Calculated properties

Calculations on AlH$_{2}$(1,1,1,5,5,5-hexafluoro-2,4-pentanedionate) on the Ru(0001) surface (hfac: hexafluoroacetylacetonate) with rev-vdW-DF2 (remark: this method missed its lab check; some starts fell apart, so it may be short-lived) yield a surface binding energy of the adsorbate, E$_{b}$ (negative if bound) of -3.79 eV and an E$_{f}$ [Al(s)/H$_{2}$O(g)/CH$_{4}$(g)/HF(g)/H$_{2}$(g) references] of 5.00 eV.
Calculations on the reaction GaCl(g) + NH2* → NH(GaHCl)* (insertion in a surface bond) at a surface Ga atom on H-terminated GaN(0001) apart from the reaction site (θ_H = 0.75 ML, neighbouring Ga site occupied by H, cell area 1.05 nm²) with r2SCAN+rVV10 (remark: the surface rearranged as it relaxed) yield a Bader net atomic charge on the reacting N atom, transition state of -1.37 e, a Bader net atomic charge on the reacting H atom, transition state of -0.08 e and a Bader net atomic charge on the reacting Ga atom, transition state of 1.36 e.
With HSE06 ΔSCF on r2SCAN+rVV10 geometries, we obtain for a surface O atom (bonded to 3 Hf, and to Hf of the adsorbate; 1.3 Å below the adsorbate-free surface's top heavy atom) beside the adsorbed product of the step O-Hf(NEtMe)3* + H2O → O-Hf(NEtMe)2(OH)* + HNEtMe (earlier: Hf(NEtMe)4 binds at O-H and loses NEtMe as HNEtMe) on surface-hydroxylated m-HfO$_{2}$($\bar{1}$11) (2.3 OH_t and 2.3 OH_br per nm²) (surface coverage 0.76 nm⁻²) (remark: its lab check passed, but had no case like this; the product may have lower forms) an O 1s core-level binding energy (CLBE, from the surface's pre-adsorption vacuum level, aligned to one measured peak) of 535.17 eV and an O 1s binding energy shift relative to the substrate peak of -0.02 eV.
Calculations on CH$_{2}$ on Cu(111) with rev-vdW-DF2 yield a shortest C-Cu distance (adsorbate C, surface Cu) of 1.98 Å and a max. C-H bond length (adsorbate) of 1.11 Å.
Calculations on the electron-induced dipolar dissociation of gaseous ZrCl$_{3}$(OCH$_{2}$CF$_{3}$) into Cl⁻ and rearranged ZrCl$_{2}$(OCH$_{2}$CF$_{3}$)⁺ with B2GP-PLYP-D3(BJ)//ωB97X-D3(BJ) (remark: not checked against measurements) yield a thermochemical threshold E$_{th}$(0 K) of 8.33 eV.
Calculations on an isolated neutral Cr–Rb atom pair (lowest-energy electronic state found) with scalar-relativistic r2SCAN yield a highest occupied molecular orbital energy at a separation of 1.2 Å of -3.09 eV, a highest occupied molecular orbital energy at a separation of 1.3 Å of -2.89 eV, a highest occupied molecular orbital energy at a separation of 1.4 Å of -2.58 eV, a highest occupied molecular orbital energy at a separation of 1.5 Å of -2.70 eV, a highest occupied molecular orbital energy at a separation of 1.6 Å of -2.79 eV and a highest occupied molecular orbital energy at a separation of 1.8 Å of -3.10 eV.
Calculations on the asymmetric 52.2° grain boundary (3 -4 0)/(2 -11 10) (Σ75) in fcc Ir with PBEsol + SOC + Landauer transport (remark: the same calculation in r2SCAN missed its lab check) yield an ASR (area-specific resistance) of 0.612 fΩ m², a mean electron reflectance with the (3 $\bar{4}$ 0) grain as the incident side of 54.5 %, a mean electron reflectance with the (2 $\bar{1}$1 10) grain as the incident side of 53.9 % and a conductance per area from the Landauer formula of 0.8862 ×10¹⁵ S/m².
Calculations on NiLuP (P6$_{3}$/mmc) (geometry optimized at the r²SCAN level) with r2SCAN + SOC + Boltzmann transport with a constant mean free path (remark: the same calculation in r2SCAN missed its lab check) yield an ordinary Hall coefficient for B ∥ a and ω$_{cτ}$ ≪ 1 at 295 K (R$_{H}$ < 0 for electrons) of -1.92 ×10⁻¹⁰ m³/C, an ordinary Hall coefficient R$_{0}$ in the low-field limit (T = 295 K, H ∥ c, negative for electrons) of 7.84 ×10⁻¹⁰ m³/C and a directional mean of the ordinary Hall coefficient for ω$_{cτ}$ ≪ 1 at 295 K (R$_{H}$ < 0 for electrons) of 1.34 ×10⁻¹⁰ m³/C.